crystal  system  theory  remark  result
amorphous InGaZnO4 (cooled at 3 K/ps)  In atom (bonded to 6 O at 2.09 to 2.40 Å), defect-free, quenched sample 3  DFT-r2SCAN  such values missed their lab check, which had only other elements; a learned potential made the glass  quadrupole coupling C_Q of ¹¹⁵In 198 MHz; field-gradient asymmetry η 0.73
a-In-Zn-O (cation ratio In:Zn = 1:2)  In atom (bonded to 5 O; 3.75 Å from the defect) at interstitial H (charge -1; as a hydroxyl; nearest metals Zn at 2.3 Å, Zn at 2.6 Å, Zn at 2.6 Å, Zn at 2.6 Å and Zn at 2.7 Å)  DFT-r2SCAN  such values missed their lab check, which had only other elements; a learned potential made the glass; it may ionize in a larger cell; metals trap two of the electrons, and in HSE06 such forms are almost never as stable as charge +1  quadrupole coupling C_Q of ¹¹⁵In -214 MHz; field-gradient asymmetry η 0.89
amorphous indium gallium zinc oxide with an atomic ratio of In:Ga:Zn = 10:1:1  In atom (with a share of the trapped electrons; neighbours O at 2.10, 2.11, 2.16 and 2.29 Å; nearest metal In at 3.20 Å; 2.28 Å from the defect) at an O vacancy (charge 0; the missing O was bonded to 3 In; nearest metals In at 1.8 Å, In at 2.3 Å, In at 2.3 Å, In at 3.1 Å and In at 3.6 Å)  HSE06 on r²SCAN geometries  such values missed their lab check, which had only other elements; a learned potential made the glass; it may ionize in a larger cell  quadrupole coupling C_Q of ¹¹⁵In -271 MHz; field-gradient asymmetry η 0.20
amorphous indium gallium zinc oxide with an atomic ratio of In:Ga:Zn = 2:1:1  In atom (bonded to 6 O; 3.65 Å from the defect) at an O vacancy holding one H (charge -1; as H on metal; the missing O was bonded to 3 In and 1 Zn; nearest metals Ga at 1.6 Å, In at 1.7 Å, In at 2.4 Å, Zn at 3.0 Å and In at 3.6 Å)  HSE06 on r²SCAN geometries  such values missed their lab check, which had only other elements; a learned potential made the glass; metals trap two of the electrons, and in HSE06 such forms are almost never as stable as charge +1  quadrupole coupling C_Q of ¹¹⁵In -132 MHz
amorphous indium gallium zinc oxide with an atomic ratio of In:Ga:Zn = 4:2:3  In atom (bonded to 5 O; to 6 O without the defect; 2.48 Å from the defect) at an O vacancy holding one H (charge +1; as H on metal; the missing O was bonded to 3 In and 1 Zn; nearest metals In at 1.9 Å, Zn at 2.0 Å, In at 2.5 Å, In at 3.1 Å and Zn at 3.5 Å)  DFT-r2SCAN  such values missed their lab check, which had only other elements; a learned potential made the glass  quadrupole coupling C_Q of ¹¹⁵In 236 MHz; field-gradient asymmetry η 0.55
amorphous indium gallium zinc oxide with an atomic ratio of In:Ga:Zn = 3:1:2  In atom (bonded to 6 O at 2.08 to 2.48 Å), defect-free, melt-quenched sample 2  r²SCAN with semicore states  such values missed their lab check, which had only other elements; a learned potential made the glass  quadrupole coupling C_Q of ¹¹⁵In -195 MHz
amorphous In-Zn oxide (In:Zn = 1:1)  In atom (bonded to 5 O at 2.05 to 2.17 Å), defect-free, quenched sample 2  r²SCAN with semicore states  such values missed their lab check, which had only other elements; a learned potential made the glass  quadrupole coupling C_Q of ¹¹⁵In 193 MHz
amorphous indium gallium zinc oxide with an atomic ratio of In:Ga:Zn = 2:2:1  In atom (bonded to 5 O at 2.05 to 2.37 Å), defect-free, melt-quenched sample 4  LAK on r²SCAN geometries  such values missed their lab check, which had only other elements; a learned potential made the glass; the sign means little, as η is near 1  quadrupole coupling C_Q of ¹¹⁵In -203 MHz